DFT results

formula  symmetry  case  theory  remark  average in-plane stress (tensile positive) [GPa]
SnMoS4  P-6m2  +2.4% biaxial strain in the (0001) plane, other dimensions held  rev-vdW-DF2  -  4.996
Al₃NSb₂  P3m1  -3.6% biaxial (0001) strain at constant perpendicular cell length  GGA-PBE  -  -4.098
Hf₄Co₇Ge₆ (hafnium cobalt germanide)  Im-3m  (110) biaxial strain, ε = -0.75%  GGA-PBE  doubtful  -2.769
BaSrHf₂O₆ (barium strontium hafnium oxide)  P4/mmm  (001) biaxial strain, ε = -1.5%  r²SCAN  -  -6.648
W₃MoO₁₂ (tungsten molybdenum oxide)  I4mm  (001) biaxial strain, ε = +1%  GGA-PBEsol  -  4.548
boron monophosphide (BP)  P-6m2  (0001) biaxial strain, ε = -2%  rev-vdW-DF2  -  -11.45
Pt₃GeSi  Cmcm  -3% biaxial (001) strain at constant perpendicular cell length  r²SCAN  -  -14.86
intermetallic LaRh₃Ga₂  P6/mmm  (0001) biaxial strain, ε = +1%  GGA-PBEsol  -  1.969